Calculated properties

Calculations on Pt5Mn in C2/m with DFT-r2SCAN (remark: not the ground state) yield a mean distance from Pt to its 12 nearest neighbours of 2.778 Å.
With DFT-PBEsol, we obtain for a neutral Ta monovacancy (site 2 of 2) in Ta3Zr2C5 in I4/mmm (50-site supercell, all Δμ = 0 relative to the elemental phases) a formation energy of 4.64 eV.